Computed values

[HSE06 at r2SCAN's lattice] rhombohedral lanthanum aluminium oxide, complex formed by N incorporated on the O sublattice and Si incorporated on the Al sublattice, C1 geometry, q = 0: d(N–Si) at the defect = 1.786 Å